At the ωB97X-D3(BJ) level, the first-order saddle point on the gas-phase protolysis pathway from SiCl₃F + HF to SiCl₂F₂ + HCl (along the singlet reaction coordinate) shows an interatomic distance R(H-Cl) of the incipient bond of 1.69 angstrom and a Mayer bond order between the bond-forming H and Cl atoms of 0.34.
According to r²SCAN, a Ga atom (bonded to 4 O; 3.39 Å from the defect) at an O vacancy holding one H (charge -1; as H on metal; the missing O was bonded to 1 In and 2 Ga; nearest metals Ga at 1.8 Å, Ga at 2.0 Å, In at 2.5 Å, Zn at 3.3 Å and Ga at 3.4 Å) in non-crystalline In–Ga–Zn oxide with [In]:[Ga]:[Zn] = 1:4:1 (remark: not checked against measurements; a learned potential made the glass; it may ionize in a larger cell; metals trap two of the electrons, and in HSE06 such forms are almost never as stable as charge +1; without the cell's charged background, about 0.2 eV higher per unit of positive charge; with the core hole its sign may differ) has an initial-state Ga 1s core-level shift (CLS) from the mean Ga binding energy in the defect-free film of -0.20 eV and a Ga 1s BE shift (initial state only, same atom, defective minus pristine) of -0.05 eV.
According to LC-ωPBE-D3(BJ)/SMD//B3LYP-D4, the aqueous cleavage of the Si-Si bond of SiF₂-Si on an edge of a ten-atom silicon cage capped with H, as on a (100) face (a cluster model of silicon), by F⁻ with NH₄⁺ (1 M pre-complexed etchant, +3 explicit H2O, associative route) (remark: this method missed its lab check; no saddle was found, so a constrained structure stands in for it; in ωB97M-V/SMD it lies below a neighboring minimum, so is no barrier from that side) has a ΔG(separated reactants → TS2) for Si–Si bond cleavage at 25 °C of 56.1 kJ mol⁻¹.
According to rev-vdW-DF2 with HSE06 band edges, B on Al's site in Ga7AlAs8 in F-43m (an ordered alloy, with the pure elements as reservoirs) (remark: not checked against measurements) has a formation energy for EF in the middle of the band gap of 1.66 eV and an equilibrium charge state for a mid-gap Fermi level of 0.00 e.
According to optB86b-vdW on r²SCAN geometries, Rhᵢ migration in niobium disilicide (NbSi₂) in P6₂22, No. 180 (remark: not checked against measurements) has an Em along [100] of 1.70 eV, a 3D migration barrier of 2.10 eV and a formation energy of the highest transition state for Rh migration, referenced to bulk Rh of 3.59 eV.
According to r²SCAN ΔSCF, La_Sr–Vac_Ti in tetragonal STO in I4/mcm, No. 140 (charge -3, atom: O with 1 Ti at 1.80 Å, 1 La at 2.51 Å and 3 Sr at 2.52 to 2.84 Å, 2.1 Å from the defect) (remark: such values missed their lab check) has an oxygen 1s core-electron binding energy minus its value at the same site in the defect-free lattice of -0.47 eV, an O 1s BE shift referenced to the mean over O sites in the pristine host of -0.47 eV, an initial-state contribution to the O 1s core-level shift relative to the same site in the perfect crystal of -0.47 eV and a final-state term of the O 1s CLS (referenced to the equivalent site in the defect-free bulk) of 0.00 eV.
According to rev-vdW-DF2, the band of the antisymmetric N-C stretch of CH3 bonded to N (mixed with the rock of CH3 bonded to N; the lower in wavenumber of 2 such; one mode per cell) at the reacting site after the step SiMe3(NMe2) → SiMe3* + NMe2* on clean Rh(111) surface (A_cell = 1.0 nm²) (remark: the product may have lower forms) has a mean bond length ⟨r⟩ of the stretching bonds of 1.472 angstrom.
At the RPBE on r²SCAN geometries level, Pd migration by the interstitial mechanism in WSi2 in I4/mmm (remark: not checked against measurements) shows an activation energy for migration within the (001) plane of 3.13 eV and an upper bound on the 3D migration barrier of 3.58 eV.
At the r²SCAN on HSE06 geometries level, a Pt_Si center in 3C-silicon carbide (3C polytype, charge 0, spin 1, about Cs symmetry, nucleus: C with 4 Si at 1.88 to 1.89 Å, 4.76 Å from the atom with the most spin, mean of 4 alike, the lower in isotropic coupling's size of 2 such) (remark: the ground state is unsure; in a test radical the isotropic part was over 25% off the all-electron value) shows a ¹³C isotropic hyperfine parameter a_iso of 4.88 MHz and a dipolar ¹³C hyperfine coupling constant T (A∥ = a_iso + 2T) of 0.61 MHz.
According to DD-PBE0 on HSE06 geometries, a Tiᵢ center in diamond-cubic germanium in Fd3̄m, No. 227 (at the measured lattice, charge +2, spin 1, about C3v symmetry, nucleus: Ti with 10 Ge at 2.57 to 2.93 Å, part of the defect and with the most spin) (remark: transition-metal guests' couplings missed their lab check; the orbital term is left out, and may be large) has an A_dip(⁴⁷Ti) (A∥ = A_iso + 2A_dip) of 2.36 MHz.
At the r²SCAN+rVV10 level, the etch step (*O)2SiF2 + HF(g) → (*O)SiF3 + *OH (HF breaking the Si-O back bond, with a neighbouring group of the surface as the proton's relay; once the site has reacted with 1 HF) on SiO₂ (amorphous, free surface OH: 1.4 nm⁻²) (at the Si atom initially bonded to two F (1.58, 1.58 Å) and two O (1.59, 1.60 Å), 1.60 Å bond cleaved, 1.45 nm² surface cell) (remark: not checked against measurements; one patch of a glass that a learned potential made; one site of one small amorphous model; the surface is metastable, as it has a lower form) shows an E_ads = E(surface + reactant) − E(surface) − E(reactant) of -0.53 eV and a ΔEr for the best of the sites examined (separated reactants to product) of -0.57 eV.
According to r²SCAN with HSE06 band edges, a Sn_Se center in MgZn₃Se₄ in P4̄3m, No. 215 (ordered alloy, under the most favorable growth conditions for the defect, Δμ_Sn = 0 eV and Δμ_Se = -1.7 eV relative to the elemental phases) (remark: not checked against measurements) has a formation energy for EF in the middle of the band gap of 2.57 eV.